1. Au2TbSi2 (No. 139): hybrid DFT (HSE06) (remark: doubtful: the run may have ended in a false, metastable or unconverged electronic or spin state) D(E) averaged from about 0.4 eV below to about 0.4 eV above E_F 0.673 states/eV per atom, spin polarization near the Fermi level -67.11 %
2. K2AgCuF6 (I4/mmm): optB88-vdW D(E) averaged from about 0.4 eV below to about 0.4 eV above E_F 0.323 states/eV per atom
3. Hf5Sb3 (No. 69), neutral Hf-site vacancy (11-fold site), 32-atom cell: r²SCAN+SOC D(E) averaged from about 0.4 eV below to about 0.4 eV above E_F 0.507 states/eV per atom
4. Y3AuZn2Al3 (P-62m): DFT-PBEsol D(E) averaged from about 0.4 eV below to about 0.4 eV above E_F 0.505 states/eV per atom
5. Zr5N5O2 (No. 12), neutral N self-interstitial, 36-atom cell: DFT (LDA) D(E) averaged from about 0.4 eV below to about 0.4 eV above E_F 0.096 states/eV per atom
6. perovskite AlTi3C: DFT (r2SCAN) D(E) averaged from about 0.4 eV below to about 0.4 eV above E_F 0.650 states/eV per atom
7. ordered ScTe0.25Se0.75 (No. 47): OFR2 D(E) averaged from about 0.4 eV below to about 0.4 eV above E_F 0.669 states/eV per atom
8. NiTi3 (No. 223), Mo incorporated on the Ti sublattice, 1 in 24: DFT (r2SCAN) D(E) averaged from about 0.4 eV below to about 0.4 eV above E_F 1.166 states/eV per atom